First-principles data

Compound; Case; Method; Remark; ¹⁷O quadrupole coupling constant (C_Q) [MHz]
a-InGaZnO4; O atom (bonded to 2 In and 2 Zn at 1.91 to 2.33 Å), defect-free quenched configuration #5; HSE06 on r2SCAN geometries; "such values missed their lab check; a learned potential made the glass"; -2.95